isolated system of one neutral neon atom and one neutral silicon atom, lowest electronic state found, relative to the separated-atom limit by scalar-relativistic Hartree-Fock (remark: not checked against measurements) → pair interaction energy at an interatomic distance of 0.35 Å 944.8 eV, pair interaction energy at an interatomic distance of 0.4 Å 676.1 eV, pair interaction energy at an interatomic distance of 0.45 Å 502.5 eV, pair interaction energy at an interatomic distance of 0.5 Å 387.4 eV, pair interaction energy at an interatomic distance of 0.6 Å 251.6 eV, pair interaction energy at an interatomic distance of 0.7 Å 150.1 eV
isolated system of one neutral hydrogen atom and one neutral argon atom, lowest electronic state found, relative to the separated-atom limit by scalar-relativistic CCSD(T) (remark: not checked against measurements) → pair interaction energy at an interatomic distance of 1.2 Å 3.767 eV, pair interaction energy at an interatomic distance of 1.3 Å 2.861 eV, pair interaction energy at an interatomic distance of 1.4 Å 2.181 eV, pair interaction energy at an interatomic distance of 1.5 Å 1.664 eV, pair interaction energy at an interatomic distance of 1.6 Å 1.266 eV, pair interaction energy at an interatomic distance of 1.8 Å 0.726 eV
an isolated pair of neutral P and Ca atoms, lowest electronic state found, relative to the separate atoms by scalar-relativistic LDA (remark: not checked against measurements) → pair interaction energy at an interatomic distance of 1 Å 77.86 eV, pair interaction energy at an interatomic distance of 1.1 Å 48.83 eV, pair interaction energy at an interatomic distance of 1.2 Å 30.84 eV, pair interaction energy at an interatomic distance of 1.3 Å 19.71 eV, pair interaction energy at an interatomic distance of 1.4 Å 12.75 eV, pair interaction energy at an interatomic distance of 1.5 Å 8.273 eV
isolated system of one neutral silicon atom and one neutral chromium atom, lowest electronic state found, relative to the separated-atom limit by scalar-relativistic PBE0 (remark: not checked against measurements) → pair interaction energy at an interatomic distance of 0.45 Å 956.7 eV, pair interaction energy at an interatomic distance of 0.5 Å 710.1 eV, pair interaction energy at an interatomic distance of 0.6 Å 420.2 eV, pair interaction energy at an interatomic distance of 0.7 Å 266.9 eV, pair interaction energy at an interatomic distance of 0.8 Å 169.8 eV, pair interaction energy at an interatomic distance of 0.9 Å 104.0 eV
an isolated pair of neutral He and Sn atoms, lowest electronic state found, relative to the separate atoms by scalar-relativistic MP2 (remark: not checked against measurements) → pair interaction energy at an interatomic distance of 0.35 Å 604.3 eV, pair interaction energy at an interatomic distance of 0.4 Å 427.4 eV, pair interaction energy at an interatomic distance of 0.45 Å 310.9 eV, pair interaction energy at an interatomic distance of 0.5 Å 232.3 eV, pair interaction energy at an interatomic distance of 0.6 Å 138.6 eV, pair interaction energy at an interatomic distance of 0.7 Å 87.20 eV
isolated system of one neutral fluorine atom and one neutral tungsten atom, lowest electronic state found, relative to the separated-atom limit by scalar-relativistic PBE0 (remark: not checked against measurements) → pair interaction energy at an interatomic distance of 0.5 Å 966.7 eV, pair interaction energy at an interatomic distance of 0.6 Å 523.2 eV, pair interaction energy at an interatomic distance of 0.7 Å 288.9 eV
isolated system of one neutral germanium atom and one neutral iridium atom, lowest electronic state found, relative to the separated-atom limit by scalar-relativistic PBE0 (remark: not checked against measurements) → pair interaction energy at an interatomic distance of 0.35 Å 8484.3 eV, pair interaction energy at an interatomic distance of 0.4 Å 5787.8 eV, pair interaction energy at an interatomic distance of 0.45 Å 4079.9 eV, pair interaction energy at an interatomic distance of 0.5 Å 2927.3 eV, pair interaction energy at an interatomic distance of 0.6 Å 1529.4 eV, pair interaction energy at an interatomic distance of 0.7 Å 843.2 eV
isolated system of one neutral beryllium atom and one neutral phosphorus atom, lowest electronic state found, relative to the separated-atom limit by scalar-relativistic Hartree-Fock (remark: not checked against measurements) → pair interaction energy at an interatomic distance of 1.3 Å 7.527 eV, pair interaction energy at an interatomic distance of 1.4 Å 4.803 eV, pair interaction energy at an interatomic distance of 1.5 Å 2.753 eV, pair interaction energy at an interatomic distance of 1.6 Å 1.235 eV, pair interaction energy at an interatomic distance of 1.8 Å -0.503 eV
isolated system of one neutral lithium atom and one neutral osmium atom, lowest electronic state found, relative to the separated-atom limit by scalar-relativistic PBE0 (remark: not checked against measurements) → pair interaction energy at an interatomic distance of 0.4 Å 710.3 eV, pair interaction energy at an interatomic distance of 0.45 Å 508.4 eV, pair interaction energy at an interatomic distance of 0.5 Å 370.5 eV, pair interaction energy at an interatomic distance of 0.6 Å 207.0 eV
isolated system of one neutral rubidium atom and one neutral molybdenum atom, lowest electronic state found, relative to the separated-atom limit by scalar-relativistic MP2 (remark: not checked against measurements) → pair interaction energy at an interatomic distance of 1.6 Å 17.26 eV, pair interaction energy at an interatomic distance of 1.8 Å 8.168 eV, pair interaction energy at an interatomic distance of 2 Å 4.244 eV
pair of neutral F atoms in vacuum, lowest electronic state found, relative to the separated-atom limit by scalar-relativistic ωB97M-V (remark: not checked against measurements) → pair interaction energy at an interatomic distance of 0.3 Å 862.4 eV, pair interaction energy at an interatomic distance of 0.35 Å 597.3 eV, pair interaction energy at an interatomic distance of 0.4 Å 418.3 eV, pair interaction energy at an interatomic distance of 0.45 Å 295.9 eV, pair interaction energy at an interatomic distance of 0.5 Å 211.3 eV, pair interaction energy at an interatomic distance of 0.6 Å 109.4 eV
isolated system of one neutral sulfur atom and one neutral arsenic atom, lowest electronic state found, relative to the separated-atom limit by scalar-relativistic LDA (remark: not checked against measurements) → pair interaction energy at an interatomic distance of 0.5 Å 1044.0 eV, pair interaction energy at an interatomic distance of 0.6 Å 575.4 eV, pair interaction energy at an interatomic distance of 0.7 Å 330.8 eV, pair interaction energy at an interatomic distance of 0.8 Å 203.1 eV, pair interaction energy at an interatomic distance of 0.9 Å 130.5 eV, pair interaction energy at an interatomic distance of 1 Å 85.15 eV
an isolated pair of neutral Y and Tl atoms, lowest electronic state found, relative to the separate atoms by scalar-relativistic ωB97M-V (remark: not checked against measurements) → pair interaction energy at an interatomic distance of 0.35 Å 10663.1 eV, pair interaction energy at an interatomic distance of 0.4 Å 7352.6 eV, pair interaction energy at an interatomic distance of 0.45 Å 5154.4 eV, pair interaction energy at an interatomic distance of 0.5 Å 3676.5 eV, pair interaction energy at an interatomic distance of 0.6 Å 2013.7 eV, pair interaction energy at an interatomic distance of 0.7 Å 1184.3 eV
isolated system of one neutral germanium atom and one neutral hafnium atom, lowest electronic state found, relative to the separated-atom limit by scalar-relativistic LDA (remark: not checked against measurements) → pair interaction energy at an interatomic distance of 0.8 Å 456.3 eV, pair interaction energy at an interatomic distance of 0.9 Å 276.1 eV
isolated system of one neutral cobalt atom and one neutral silver atom, lowest electronic state found, relative to the separated-atom limit by scalar-relativistic PBE0 (remark: not checked against measurements) → pair interaction energy at an interatomic distance of 0.3 Å 8077.7 eV, pair interaction energy at an interatomic distance of 0.35 Å 5428.6 eV, pair interaction energy at an interatomic distance of 0.4 Å 3771.0 eV, pair interaction energy at an interatomic distance of 0.45 Å 2708.7 eV, pair interaction energy at an interatomic distance of 0.5 Å 1988.0 eV, pair interaction energy at an interatomic distance of 0.6 Å 1045.0 eV
isolated system of one neutral titanium atom and one neutral indium atom, lowest electronic state found, relative to the separated-atom limit by scalar-relativistic LDA (remark: not checked against measurements) → pair interaction energy at an interatomic distance of 0.6 Å 1017.7 eV, pair interaction energy at an interatomic distance of 0.7 Å 580.0 eV, pair interaction energy at an interatomic distance of 0.8 Å 349.7 eV, pair interaction energy at an interatomic distance of 0.9 Å 221.9 eV, pair interaction energy at an interatomic distance of 1 Å 145.6 eV, pair interaction energy at an interatomic distance of 1.1 Å 97.07 eV